Simulation summary

formula, space group, theory, result
Ti₂Te₃S (0001) surface, P3̄m1, r2SCAN+rVV10, surface energy per unit area 0.16 J/m²
ScIrTe, F4̄3m, HSE06 hybrid DFT, calculated smallest direct gap 0.12 eV; calculated band gap with SOC 0.00 eV
PdHf₂Te₂, I4/mmm, r2SCAN+rVV10, bulk modulus B0 48 GPa
WSi₂N₄, P6₃/mmc, r2SCAN meta-GGA, rigidity modulus 83 GPa; tensile modulus 199 GPa